Calculated properties

Within r2SCAN meta-GGA, InAg₆Mg₂ in No. 136 is found to have an average net Bader charge per Mg atom of 1.57 e, an average net Bader charge per Ag atom of -0.52 e and an average net Bader charge per In atom of -0.04 e.